Calculated properties

α-cristobalite SiO2(101) slab bearing 4.9 single silanols (≡Si-OH) per square nanometer of surface, band of the O-H stretch of hydrogen-bonded OH bonded to Si (one mode per cell) at the reacting site after the step O-H* + Hf(OEt)4 → O-Hf(OEt)3* + EtOH, 1.6 nm² cell; DFT-PBEsol (remark: such values missed their lab check in r2SCAN+rVV10; the product may have lower forms); harmonic frequency 2787 cm^-1